Simulation summary

Q: What does r²SCAN+rVV10 shifted to the HSE06 gap give for potassium copper protactinium selenide (K2Cu2PaSe4) (No. 12)?
A: The n_∞ is 2.42, the optical dielectric constant is 5.86, the n(589 nm) is 2.61, the long-wavelength birefringence is 0.232, the Δn at 589 nm is 0.307 and the direct-transition absorption onset at α = 1 × 10⁴ cm⁻¹ is 2.13 eV.

Task: estimate the r²SCAN shifted to the HSE06 gap result for AgPdAsO6 (P-31c).
Answer: n_∞ 4.39, optical dielectric constant 19.2, n(589 nm) 1.79, long-wavelength birefringence 0.270, Δn at 589 nm 0.871 and direct-transition absorption onset at α = 1 × 10⁴ cm⁻¹ 1.11 eV

Task: estimate the r²SCAN+U shifted to the HSE06 gap result for TaVO4 (P21/c).
Answer: n_∞ 2.23, optical dielectric constant 4.96, n(589 nm) 2.32, long-wavelength birefringence 0.093, Δn at 589 nm 0.099 and direct-transition absorption onset at α = 1 × 10⁴ cm⁻¹ 2.72 eV

Task: estimate the r²SCAN shifted to the HSE06 gap result for CaAcSnN3 (Pmmn).
Answer: n_∞ 2.54, optical dielectric constant 6.43, n(589 nm) 2.79, long-wavelength birefringence 0.126, Δn at 589 nm 0.524 and direct-transition absorption onset at α = 1 × 10⁴ cm⁻¹ 1.67 eV

Q: What does r²SCAN+rVV10 shifted to the HSE06 gap give for AlGeTe (No. 166)?
A: The n_∞ is 3.01, the optical dielectric constant is 9.04, the n(589 nm) is 3.35, the long-wavelength birefringence is 0.217, the Δn at 589 nm is 0.233 and the direct-transition absorption onset at α = 1 × 10⁴ cm⁻¹ is 1.77 eV.

Task: estimate the r²SCAN shifted to the HSE06 gap result for Rb3AcPu2O9 (P-3m1).
Answer: n_∞ 2.13, optical dielectric constant 4.52, n(589 nm) 2.23, long-wavelength birefringence 0.033, Δn at 589 nm 0.052 and direct-transition absorption onset at α = 1 × 10⁴ cm⁻¹ 2.58 eV

Q: What does r²SCAN+rVV10 shifted to the HSE06 gap give for ThRhSb (F-43m)?
A: The n_∞ is 4.05, the optical dielectric constant is 16.4, the n(589 nm) is 5.83, the direct-transition absorption onset at α = 1 × 10⁴ cm⁻¹ is 1.66 eV, the theoretical optical absorption onset relative to E_g is 0.47 eV and the direct-transition absorption onset at α = 10 × 10⁴ cm⁻¹ is 1.77 eV.

Task: estimate the r²SCAN+U shifted to the HSE06 gap result for CrNbO4 (C2/m).
Answer: n_∞ 2.15, optical dielectric constant 4.60, n(589 nm) 2.21, long-wavelength birefringence 0.139, Δn at 589 nm 0.152 and V-number 26

Q: What does r²SCAN+rVV10 shifted to the HSE06 gap give for sodium thallium mercury sulfide (NaTlHgS2) (No. 12)?
A: The n_∞ is 2.63, the optical dielectric constant is 6.92, the n(589 nm) is 3.35, the long-wavelength birefringence is 0.439, the Δn at 589 nm is 1.198 and the direct-transition absorption onset at α = 1 × 10⁴ cm⁻¹ is 1.86 eV.

Task: estimate the r²SCAN shifted to the HSE06 gap result for silver mercury iridium fluoride (Ag2HgIrF8) (No. 10).
Answer: n_∞ 1.90, optical dielectric constant 3.61, n(589 nm) 2.51, long-wavelength birefringence 0.362, Δn at 589 nm 1.359 and direct-transition absorption onset at α = 1 × 10⁴ cm⁻¹ 1.82 eV

Task: estimate the r²SCAN+rVV10 shifted to the HSE06 gap result for C8H12CdN6S4 (No. 14).
Answer: n_∞ 1.83, optical dielectric constant 3.36, n(589 nm) 1.88, long-wavelength birefringence 0.235, Δn at 589 nm 0.262 and V-number 27

Q: What does r²SCAN+U shifted to the HSE06 gap give for U3O7F (Amm2)?
A: The n_∞ is 2.10, the optical dielectric constant is 4.41, the n(589 nm) is 2.17, the long-wavelength birefringence is 0.162, the Δn at 589 nm is 0.168 and the V-number is 22.